DFT results

1. CdMnO6Te in P-31c, No. 163: r²SCAN+U Mn-site μ_spin magnitude (incl. SOC) 2.62 μ_B, total spin moment M_spin with spin–orbit coupling (SOC) 3.00 μB per formula unit
2. BiNbNiO5 in P-1, No. 2: r²SCAN+U Ni-site μ_spin magnitude (incl. SOC) 1.70 μ_B
3. PdPuS3Tl in Cmcm, No. 63: r2SCAN meta-GGA Pd-site μ_spin magnitude (incl. SOC) 0.35 μ_B, Pu-site μ_spin magnitude (incl. SOC) 3.84 μ_B, S-site μ_spin magnitude (incl. SOC) 0.15 μ_B
4. GePuTe4Tl2 in P2/m, No. 10: r²SCAN+rVV10 Pu-site μ_spin magnitude (incl. SOC) 4.43 μ_B
5. F3Pu in P6_3/mmc, No. 194: r2SCAN meta-GGA Pu-site μ_spin magnitude (incl. SOC) 4.31 μ_B, total spin moment M_spin with spin–orbit coupling (SOC) 4.85 μB per formula unit
6. Cs4F7Pu in C2/m, No. 12: r2SCAN meta-GGA Pu-site μ_spin magnitude (incl. SOC) 4.19 μ_B, total spin moment M_spin with spin–orbit coupling (SOC) 4.86 μB per formula unit
7. CoI2O3Sb2 in P-1, No. 2: r²SCAN+U+rVV10 Co-site μ_spin magnitude (incl. SOC) 2.50 μ_B
8. A15 PtTi3: r2SCAN meta-GGA Ti-site μ_spin magnitude (incl. SOC) 0.39 μ_B, total spin moment M_spin with spin–orbit coupling (SOC) 0.49 μB per formula unit
9. MgMnTe2 in P-4m2, No. 115: r²SCAN+rVV10 Mn-site μ_spin magnitude (incl. SOC) 4.36 μ_B
10. Cl3CrTl in Pnma, No. 62: r²SCAN+U+rVV10 Cr-site μ_spin magnitude (incl. SOC) 3.42 μ_B
11. CeIr5 in P6/mmm: r2SCAN meta-GGA Ce-site μ_spin magnitude (incl. SOC) 0.20 μ_B, total spin moment M_spin with spin–orbit coupling (SOC) 0.21 μB per formula unit
12. MnPt8 in Immm, No. 71: r2SCAN meta-GGA Mn-site μ_spin magnitude (incl. SOC) 4.04 μ_B